an isolated pair of neutral Be and Ag atoms, lowest electronic state found, relative to the separate atoms by scalar-relativistic ωB97M-V (remark: not checked against measurements) → interatomic potential energy U(r) at r = 0.125 Å 8638.4 eV, interatomic potential energy U(r) at r = 0.15 Å 6268.5 eV, interatomic potential energy U(r) at r = 0.2 Å 3709.7 eV, interatomic potential energy U(r) at r = 0.25 Å 2386.2 eV, interatomic potential energy U(r) at r = 0.3 Å 1581.6 eV, interatomic potential energy U(r) at r = 0.35 Å 1078.2 eV
Pt3Ti (Pm-3m), coherent twin interface on the (111) plane by DFT (r2SCAN) (remark: not checked against measurements) → fault energy per unit area -42.9 mJ/m²
orthorhombic perovskite SrNbO3, r2SCAN-optimized geometry with lattice parameters a < c < b by r²SCAN + Boltzmann transport with a constant mean free path (remark: this method missed its lab check) → ordinary R_H (B ∥ a, B → 0, 295 K) -3.07 ×10⁻¹⁰ m³/C, initial slope dρ_H/dB of the ordinary Hall resistivity for B ∥ b at 295 K (negative if electron-like) -3.12 ×10⁻¹⁰ m³/C, initial slope dρ_H/dB of the ordinary Hall resistivity at 295 K for B ∥ c (negative if electron-like) -3.04 ×10⁻¹⁰ m³/C, ordinary ⟨R_H⟩ (295 K, B → 0, orientation average) -3.08 ×10⁻¹⁰ m³/C
homogeneous gas reaction in which Rh(CH2CHCH2)(CO)2 and BH3 swap ligands to yield RhH(CO)2 and BH2CH2CHCH2 by transition-state theory with Eckart tunneling on ωB97M-V//ωB97X-D3(BJ) (remark: not checked against measurements; in ωB97M-V at 300 °C it's limited by the products' separation, so only an upper bound; overstated, as the saddle lies below the reactants) → high-pressure-limit log₁₀(reaction efficiency per collision) at 100 °C -10.3, high-pressure-limit log₁₀(reaction efficiency per collision) at 200 °C -7.6, high-pressure-limit log₁₀(reaction efficiency per collision) at 300 °C -5.8, high-pressure-limit log₁₀(reaction efficiency per collision) at 400 °C -4.6
hydrogenated amorphous silicon carbide (SiC:H) with 42% H (modelled as Si40C44H60), reaction Si-Si + HCl → Si-Cl + H-Si of one molecule with one Si-Si bond, at one 2.39 Å bond picked as typical, with the attacked Si bonded to 2 C and 2 Si, and the leaving Si to 1 H, 2 C and 1 Si at angles of 98°, 116° and 116° to the bond by rev-vdW-DF2 on r²SCAN+rVV10 geometries (remark: the same calculation in r2SCAN+rVV10 missed its lab check on reaction energies; the glass is a bond-switching model) → E(product) − E(empty glass) − E(free molecule) -0.48 eV
gas-phase dissociative ionization e⁻ + TaF5(NHMe2) → TaF4(NHMe2)⁺ + F + 2 e⁻ by PBE0-D3(BJ)//ωB97X-D3(BJ) (remark: not checked against measurements) → 0 K thermochemical threshold energy 12.34 eV
a Ge dangling bond (backed by three O) with P in place of the Ge near the interface of nitrided GeO2 on Ge(001), 5.1 Å into the amorphous GeO2 from interface 1 by TASK (remark: one site in one model; one charge is only metastable; the same calculation in HSE06 missed its lab check) → defect level (+1/0) above E_V of germanium -0.86 eV
gaseous CuH(vtms), name: hydrido(vinyltrimethylsilane)copper by ωB97M-V//ωB97X-D3(BJ) (remark: not checked against measurements) → ionization energy (adiabatic, cation rearranged) 7.50 eV, AEA 0.44 eV, vertical electron detachment energy of the anion 0.78 eV
beta-Ga2O3 (C2/m), C on O's site, threefold (two tetrahedral Ga neighbors) O site, neutral, C relaxed off the site, 1e20 defects/cm³ by HSE06 (partly with r²SCAN force constants) + T-matrix and Boltzmann transport (remark: the same calculation in r2SCAN missed its lab check) → mean defect scattering rate of 1.5 THz phonons 1.1 ns⁻¹, mean defect scattering rate of 2 THz phonons 6.3 ns⁻¹, mean defect scattering rate of 3 THz phonons 16 ns⁻¹, mean defect scattering rate of 4 THz phonons 69 ns⁻¹, mean defect scattering rate of 6 THz phonons 82 ns⁻¹
molybdenum (Im-3m), substitutional Zn on the Mo site at the maximum of the generalized stacking fault energy (GSFE) curve for 1/2[1-11] slip on the (110) plane by RPBE on r²SCAN geometries (remark: not checked against measurements) → segregation energy at the site closest to the fault plane (negative = bound) -0.527 eV
elementary reaction chain-C6* → CCCCC* + C* over Ir(211), chain-C6: a chain of bare carbon atoms by RPBE//rev-vdW-DF2 (remark: not checked against measurements) → ΔE_rxn (species adsorbed separately) -0.82 eV
bare W(110), reaction AlMe3 → AlMe2* + Me* (AlMe3 = trimethylaluminium) at a full inhibitor layer of acetic acid (bound by AcOH → C2H3O2* + ½ H2; 7.4 per nm²), less one molecule per cell,, 1.48 nm² cell, gas at 10 Pa by transition-state theory on rev-vdW-DF2//r²SCAN+rVV10 (remark: not checked against measurements; from a constrained structure, not a true saddle; the inhibitors move aside, over an unknown barrier; the product can fall back, so it assumes a further step that takes 1 s; the true top may be higher; with estimated vibrations) → common logarithm of the net per-site reaction rate in s⁻¹ at 150 °C, competition from other reactions ignored -28.2, common logarithm of the net per-site reaction rate in s⁻¹ at 250 °C, competition from other reactions ignored -25.7, common logarithm of the net per-site reaction rate in s⁻¹ at 350 °C, competition from other reactions ignored -24.0
amorphous indium gallium zinc oxide with an atomic ratio of In:Ga:Zn = 4:2:3, O atom (neighbours Ga at 1.83 Å (which has 4 O), Ga at 1.93 Å (4 O), In at 2.20 Å (5 O); 3.68 Å from the defect) at interstitial H (charge -1; as H on metal; nearest metals Ga at 1.8 Å, In at 1.8 Å, Zn at 2.5 Å, In at 2.8 Å and Ga at 2.8 Å) by DFT (r2SCAN) (remark: not checked against measurements; a learned potential made the glass; usually not the lowest form at this charge; without the cell's charged background, about 0.2 eV higher per unit of positive charge; with the core hole its sign may differ) → O 1s binding energy shift without final-state effects, relative to the O average in the defect-free film 0.18 eV, initial-state oxygen 1s core-electron binding energy minus that of the same atom without the defect -0.45 eV
4H-SiC (P63mc), Ag on Si's site, 4H polytype, hexagonal (h) Si site, neutral, 3 unpaired electrons, 1e20 defects/cm³, averaged over directions by PBEsol (partly with r²SCAN force constants) + T-matrix and Boltzmann transport (remark: the same calculation in r2SCAN missed its lab check; leaves out scattering by the defect's spin or reorientation; from a small supercell, whose images affect the defect strongly) → lattice thermal conductivity (LTC) at T = 200 K 221 W m⁻¹ K⁻¹, lattice thermal conductivity (LTC) at T = 400 K 117 W m⁻¹ K⁻¹, lattice thermal conductivity (LTC) at T = 600 K 83.2 W m⁻¹ K⁻¹
monoclinic ZrO2 (P21/c), F on O's site next to interstitial H, charge +1, spin 1/2, on the O site with 3 Zr at a mean 2.09 Å, about C1 symmetry, nucleus: Zr with 6 O at 2.11 to 2.21 Å and 1 F at 2.23 Å, with the most spin by PBEsol on HSE06 geometries (remark: hardly checked against measurements for such a metal; this charge is never the stable one; the orbital term is left out, and may be large; the isotropic part lacks core polarization) → axial hyperfine parameter b of ⁹¹Zr (defined by A∥ = a + 2b) -11.0 MHz
bare TiN(100), reaction [C5H7O2]* + MoCp2H2 → H* + [C5H7O2]MoH(C5H5)2* (MoCp2H2 = bis(cyclopentadienyl)dihydridomolybdenum) at a full inhibitor layer of acetylacetone (enol) (bound by Hacac → C5H7O2* + ½ H2; 3.4 per nm²), 1.78 nm² cell, gas at 10 Pa by transition-state theory on r²SCAN+rVV10 (remark: not checked against measurements; a structure isn't fully relaxed; from a constrained structure, not a true saddle; the final products' energy is unknown; with estimated vibrations) → common logarithm of the net per-site reaction rate in s⁻¹ at 150 °C, competition from other reactions ignored -66.8, common logarithm of the net per-site reaction rate in s⁻¹ at 250 °C, competition from other reactions ignored -54.2, common logarithm of the net per-site reaction rate in s⁻¹ at 350 °C, competition from other reactions ignored -45.6